{"formula": "normal spinel MgIn2O4", "xc": "DFT-PBEsol", "max. Γ phonon freq. (computed cell) [cm⁻¹]": 578.2}
{"formula": "ordered In0.75Ga0.25P0.25Sb0.5As0.25", "sg": "Pmm2, #25", "xc": "DFT-r2SCAN", "max. Γ phonon freq. (computed cell) [cm⁻¹]": 301.2, "enthalpy of mixing ΔH_mix from the Pmm2 end members In3GaPAs3 and In3GaPSb3 [meV atom⁻¹]": 27.80}
{"formula": "In2AlPAs2", "sg": "Cm, #8", "xc": "DFT-PBEsol", "max. Γ phonon freq. (computed cell) [cm⁻¹]": 407.0}
{"formula": "Cs2SnBrClI4", "sg": "I4mm", "xc": "DFT-PBE", "max. Γ phonon freq. (computed cell) [cm⁻¹]": 243.6, "enthalpy of mixing ΔH_mix from the I4/mmm end members Cs2SnBr2I4 and Cs2SnCl2I4 [meV atom⁻¹]": 0.008}
{"formula": "ordered ScAl0.5Ga1.5As3", "sg": "P31m, #157", "xc": "DFT-r2SCAN", "max. Γ phonon freq. (computed cell) [cm⁻¹]": 340.6, "enthalpy of mixing ΔH_mix from the P3m1 end members AlGaAs2 and ScGaAs2 [meV atom⁻¹]": 13.45}
{"formula": "SrPbTiSnO6", "sg": "R3m", "xc": "DFT-PBE", "max. Γ phonon freq. (computed cell) [cm⁻¹]": 771.2}
{"formula": "Al2AsP", "sg": "P-4m2", "xc": "GFN1-xTB (tight binding)", "max. Γ phonon freq. (computed cell) [cm⁻¹]": 388.8, "enthalpy of mixing ΔH_mix from the F-43m end members AlP and AlAs [meV atom⁻¹]": -28.20}
{"formula": "AlGaP2", "sg": "P-4m2", "xc": "CHGNet 0.3.0 (machine-learned potential)", "max. Γ phonon freq. (computed cell) [cm⁻¹]": 293.2}
{"formula": "ordered In0.5Ga0.5ScO3", "sg": "Cm, #8", "xc": "MACE-MPA-0 (machine-learned potential)", "max. Γ phonon freq. (computed cell) [cm⁻¹]": 663.5}
{"formula": "ordered Mg0.25Zn0.25Cd0.25Hg0.25Se", "sg": "Pm, #6", "xc": "DFT-r2SCAN", "max. Γ phonon freq. (computed cell) [cm⁻¹]": 295.4, "enthalpy of mixing ΔH_mix from the Pmm2 end members MgCd2HgSe4 and MgZn2HgSe4 [meV atom⁻¹]": 1.629}
{"formula": "HfZr2TiO8", "sg": "Amm2", "xc": "DFT-PBEsol", "max. Γ phonon freq. (computed cell) [cm⁻¹]": 707.9}
{"formula": "In2PN", "sg": "P-4m2, #115", "xc": "PBE+D3(BJ)", "max. Γ phonon freq. (computed cell) [cm⁻¹]": 453.5, "enthalpy of mixing ΔH_mix from the F-43m end members InP and InN [meV atom⁻¹]": 135.5}
{"formula": "Rb2TeBr6", "sg": "Fm-3m", "xc": "DFT (LDA)", "max. Γ phonon freq. (computed cell) [cm⁻¹]": 203.1}
{"formula": "ordered Sn0.5Si0.5C", "sg": "P-4m2, #115", "xc": "MS2", "max. Γ phonon freq. (computed cell) [cm⁻¹]": 731.1}
{"formula": "Ti3GeO8", "sg": "P3m1, #156", "xc": "DFT-PBEsol", "max. Γ phonon freq. (computed cell) [cm⁻¹]": 1016}
{"formula": "CaAu2O4", "sg": "I41/a, #88", "xc": "DFT-PBEsol", "max. Γ phonon freq. (computed cell) [cm⁻¹]": 622.6}
{"formula": "Li2TaNbO6", "sg": "R3", "xc": "MACE-MPA-0 (machine-learned potential)", "max. Γ phonon freq. (computed cell) [cm⁻¹]": 877.1, "enthalpy of mixing ΔH_mix from the R3c end members LiNbO3 and LiTaO3 [meV atom⁻¹]": -5.428}
{"formula": "HgTe", "sg": "F-43m", "xc": "DFT-PBEsol", "max. Γ phonon freq. (computed cell) [cm⁻¹]": 132.8}
{"formula": "SrSn3", "sg": "Pm-3m", "xc": "DFT-PBE", "max. Γ phonon freq. (computed cell) [cm⁻¹]": 141.5}
{"formula": "rutile-type ZnF2", "xc": "r2SCAN+D4", "max. Γ phonon freq. (computed cell) [cm⁻¹]": 526.6}
{"formula": "LuOCl", "sg": "P4/nmm", "xc": "DFT-PBE", "max. Γ phonon freq. (computed cell) [cm⁻¹]": 637.5}
{"formula": "HfSiS", "sg": "P4/nmm, #129", "xc": "DFT-r2SCAN", "max. Γ phonon freq. (computed cell) [cm⁻¹]": 420.8}
{"formula": "Co2ZrSi2", "sg": "Fmmm, #69", "xc": "SevenNet-0 (machine-learned potential)", "max. Γ phonon freq. (computed cell) [cm⁻¹]": 461.4}
{"formula": "ScNbO4", "sg": "Cmmm", "xc": "DFT-PBEsol", "max. Γ phonon freq. (computed cell) [cm⁻¹]": 795.7}
{"formula": "MgTiO3", "sg": "C2/m", "xc": "DFT-PBE", "max. Γ phonon freq. (computed cell) [cm⁻¹]": 819.1}
{"formula": "SiGeCO6", "sg": "P2", "xc": "MACE-MPA-0 (machine-learned potential)", "max. Γ phonon freq. (computed cell) [cm⁻¹]": 1187}
{"formula": "Rb2Al2As2O7", "sg": "Imm2, #44", "xc": "MACE-MPA-0 (machine-learned potential)", "max. Γ phonon freq. (computed cell) [cm⁻¹]": 859.9}
{"formula": "KLaSiCO6", "sg": "Pmn21, #31", "xc": "SevenNet-0 (machine-learned potential)", "max. Γ phonon freq. (computed cell) [cm⁻¹]": 1511}
{"formula": "AgAuCu2Al8", "sg": "C222", "xc": "PET-MAD-S 1.6 (machine-learned potential)", "max. Γ phonon freq. (computed cell) [cm⁻¹]": 312.3}
{"formula": "Sn2TiSiO8", "sg": "Pm, #6", "xc": "rigid-ion Morse (force field)", "max. Γ phonon freq. (computed cell) [cm⁻¹]": 905.1}
{"formula": "Mg2BeB2O6", "sg": "Pnn2, #34", "xc": "MACE-MPA-0 (machine-learned potential)", "max. Γ phonon freq. (computed cell) [cm⁻¹]": 1274}
{"formula": "ordered Si0.375Ge0.625", "sg": "P-43m, #215", "xc": "DFT-r2SCAN", "max. Γ phonon freq. (computed cell) [cm⁻¹]": 410.8}